When Mg₄MnSe₂Te₃ (Imm2) (using the Cd₄MnSe₂Te₃ cell parameters) is calculated with r²SCAN, the mean distance to the nearest neighbour is 2.727 Å and the mean distance from the Mg site to its 4 nearest neighbours is 2.741 Å.
When Rb₂SrCdCl₆ (Fm-3m) (using the Cs₂SrCdCl₆ cell parameters) is calculated with LC-ωPBE, the computed band gap is 10.99 eV.
We ran LDA+SOC on TiIrRhSn (I-4m2) (remark: doubtful: the average over energy may be far from the value at the Fermi level itself, and can even change the other way) and found that its density of states within about 0.2 eV of the Fermi level is 0.525 states/eV per atom.
When Ba₂Te₂SeS (P1) (-2.4% equibiaxial strain in (001)) is calculated with PBEsol (remark: without LO-TO splitting), the highest zone-center phonon frequency is 208 cm⁻¹.
When Zr₂RuVN₄ (P3m1) (using the Zr₂NbVN₄ cell parameters) is calculated with MS-B86bl, the density of states within about 0.2 eV of the Fermi level is 0.552 states/eV per atom.
We ran BLYP on TiRh₂ (Cmmm) and found that its density of states within about 0.2 eV of the Fermi level is 0.754 states/eV per atom.
When MgSiPAs (I2₁2₁2₁) is calculated with PET-MAD-S 1.6 (machine-learned potential), the lowest optical phonon at the zone centre (negative if imaginary) is 109.0 cm⁻¹, the mean lattice thermal conductivity at 300 K is 20.43 W/(m K) and the mean lattice thermal conductivity at 300 K with a single isotope of each element is 20.75 W/(m K).
When Ta₂ZrTiN₄ (P3m1) is calculated with r²SCAN, the density of states within about 0.2 eV of the Fermi level is 0.336 states/eV per atom.
When LaNi4Ga (Cmmm) is calculated with HSE12s+SOC, the density of states within about 0.2 eV of the Fermi level is 0.262 states/eV per atom.
When Nb₃Se (Pm-3n) is calculated with PBEsol, the lowest optical phonon at the zone centre (negative if imaginary) is 110.5 cm⁻¹.
We ran PET-OMat-S (machine-learned potential) on AuGaSe2 (P42/m) and found that its bulk modulus is 7 GPa.
When full-Heusler Ba₂AuSb is calculated with r²SCAN, the lattice constant a is 8.268 Å, the density is 6.973 g/cm³ and the mean distance to the nearest neighbour is 3.580 Å.
When Hf₄CoPd (P4/mmm) is calculated with r²SCAN, the lowest optical phonon at the zone centre (negative if imaginary) is 53.98 cm⁻¹.
We ran PBEsol on Na2Ga2Se3Te (C2) and found that its static dielectric constant is 10.0.
We ran SevenNet-l3i5+D3(BJ) (machine-learned potential) on YGaO2S (P4mm) and found that its volume is 15.3 Å³ per atom.
When Ir₂RhAl₃ (Cmmm) (+2% biaxial strain in (001), no Poisson relaxation) is calculated with HSE06, the computed band gap is 0.00 eV.